Calculations on K₂Ba₂W₃O₁₂ [P1] with r2SCAN yield a volume per atom of 20.6 A^3/atom. With r2SCAN+rVV10, we obtain for BeSiTe3 [C2/m] a volume per atom of 31.2 A^3/atom. With PBE, we obtain for AgAuCl4 [I4/mcm] a calculated band gap of 0.92 eV. With r2SCAN, we obtain for Nd2PdAs2 [P63/mmc] a ρ_calc of 7.55 g/cc, a formation energy with respect to competing phases of 0 meV atom⁻¹ and an electronic density of states at the Fermi level N(E_F) of 0.25 per eV per atom. Calculations on Ac₂NiPdO₆ [R3̄] with r2SCAN+rVV10 yield a net magnetization of 0.00 μ_B/atom. With r2SCAN, we obtain for CaPdPb [P6̄2m] a bulk modulus B_0 of 65 GPa. With r2SCAN, we obtain for CsSrAs [P4/nmm] a volume per atom of 41.5 A^3/atom. With PBE, we obtain for YAl [Cmcm] a formation energy from the elements of -0.42 eV atom⁻¹. As measured, BaTiO3 (P4mm) has a formation enthalpy of -1659.8 kJ/mol (298 K). With PBEsol, we obtain for rhombohedral BaTiO3 [R3m] a formation energy from the elements of -3.22 eV atom⁻¹. With r2SCAN, we obtain for MgHfF₆ [Fm3̄m] a ρ_calc of 4.18 g/cc, a formation energy with respect to competing phases of -10 meV atom⁻¹ and an E_coh per atom of 5.66 eV atom⁻¹. With r2SCAN, we obtain for SnSbAs₂ [R3m] a net magnetization of 0.00 μ_B/atom. Calculations on Mn₂F₅ [P2₁] with r2SCAN+U (remark: the magnetic order is undecided) yield a maximum local moment m_max of 4.15 μ_B, a volume magnetization μ_0M of 1.21 T and an energy advantage of parallel spin alignment over the best alternative arrangement of 0.0 meV per magnetic atom. With rev-vdW-DF2, we obtain for Pt5S4I2 [Immm] a formation energy from the elements of -0.28 eV atom⁻¹. Calculations on BaInO₂F [P4/mmm] with r2SCAN yield a net magnetization of 0.00 μ_B/atom. With PBE, we obtain for LaTa₄B₄ [Immm] a volume per atom of 13.8 A^3/atom. Calculations on ZrCuAl₂ [R3̄m] with PBEsol yield a net magnetization of 0.00 μ_B/atom. With PBE, we obtain for WMnB [P6̄2m] a net magnetization of 0.00 μ_B/atom. Calculations on BaLaScO4 [P21] with r2SCAN yield a formation energy from the elements of -3.52 eV atom⁻¹. Calculations on Cs₂GeI₆ [Fm3̄m] with r2SCAN+rVV10 yield a ρ_calc of 4.92 g/cc, a formation energy with respect to competing phases of 33 meV atom⁻¹ and an E_coh per atom of 2.53 eV atom⁻¹. With r2SCAN+rVV10, we obtain for K2Zn(CO3)2 [R-3m] a volume per atom of 11.8 A^3/atom. Calculations on Ce4Ni15Al5 [Cmmm] with r2SCAN (remark: the magnetic order is undecided) yield a maximum local moment m_max of 0.38 μ_B, a volume magnetization μ_0M of 0.03 T and an abs((N_↑ − N_↓)/(N_↑ + N_↓)) at E_F of 17 %. Calculations on ThTeSe [P213] with r2SCAN yield a ρ_calc of 7.17 g/cc, a formation energy with respect to competing phases of 136 meV atom⁻¹ and an E_coh per atom of 5.25 eV atom⁻¹. With r2SCAN+rVV10, we obtain for Ca₂MgNi₃ [P6₃/mmc] a ρ_calc of 4.55 g/cc, a formation energy with respect to competing phases of 92 meV atom⁻¹, an E_coh per atom of 3.52 eV atom⁻¹ and an electronic density of states at the Fermi level N(E_F) of 0.54 per eV per atom. With r2SCAN, we obtain for Heusler Ni₂MnAl a ρ_calc of 6.91 g/cc, a formation energy with respect to competing phases of -14 meV atom⁻¹, an E_coh per atom of 4.53 eV atom⁻¹ and an electronic density of states at the Fermi level N(E_F) of 0.77 per eV per atom.